Calculated properties

When Hf3TiSe5Te3 in P3m1 (+2.4% [1-100] uniaxial strain, lateral dimensions fixed) is calculated with rev-vdW-DF2, the electronic DOS in a window of about ±0.4 eV centered on the Fermi energy is 0.320 states/eV per atom, the elastic strain energy is 4.531 meV atom⁻¹ and the σ_uniaxial (tensile > 0) is 2.366 GPa.
We ran r²SCAN on SrMnNiSi2 in C2 and found that its electronic DOS in a window of about ±0.4 eV centered on the Fermi energy is 0.569 states/eV per atom, its spin polarisation in the vicinity of the Fermi level is -2.82 % and its maximum atom-resolved spin moment is 2.593 μB.
We ran N12 on TaMo3Ru10Co2 in I4/mmm (at 5 GPa) and found that its electronic DOS in a window of about ±0.4 eV centered on the Fermi energy is 0.999 states/eV per atom.
We ran r²SCAN on W3Ti2Si2C7 in R3m ([0001] axis strained uniaxially by +1%) and found that its electronic DOS in a window of about ±0.4 eV centered on the Fermi energy is 0.381 states/eV per atom, its elastic strain energy is 1.153 meV atom⁻¹ and its σ_uniaxial (tensile > 0) is 2.789 GPa.
When AlBNSb in P3m1 is calculated with revTPSS, the electronic DOS in a window of about ±0.4 eV centered on the Fermi energy is 0.157 states/eV per atom.
When Ti8C2N3 in C2/m is calculated with SCAN, the electronic DOS in a window of about ±0.4 eV centered on the Fermi energy is 0.505 states/eV per atom.
We ran LAK on AgPAsN in C2 (C2 ordered phase, 50% dissimilar pairs) (remark: doubtful: the cells may differ in a second way, such as a distortion that only some of them made, so their differences needn't come from the stated change) and found that its electronic DOS in a window of about ±0.4 eV centered on the Fermi energy is 0.219 states/eV per atom.
We ran r²SCAN on ordered Ta0.25Nb0.75N in C2/c and found that its electronic DOS in a window of about ±0.4 eV centered on the Fermi energy is 0.186 states/eV per atom and its energy relative to the Pmm2 ordering is -1.096 meV atom⁻¹.
When Hf5Al4 in P63/mcm is calculated with r²SCAN, the electronic DOS in a window of about ±0.4 eV centered on the Fermi energy is 0.737 states/eV per atom.
We ran optPBE-vdW on Sn8GePb7 in P-4 and found that its electronic DOS in a window of about ±0.4 eV centered on the Fermi energy is 0.215 states/eV per atom.
We ran MS-B86bl on Nb17O47 in P2/m and found that its electronic DOS in a window of about ±0.4 eV centered on the Fermi energy is 0.524 states/eV per atom.
When NiPtTe10 in C2/m (-1% biaxial strain in the (001) plane) is calculated with GGA-PBEsol, the electronic DOS in a window of about ±0.4 eV centered on the Fermi energy is 0.429 states/eV per atom, the elastic strain energy is 1.450 meV atom⁻¹ and the avg. in-plane stress (+ = tension) is -0.904 GPa.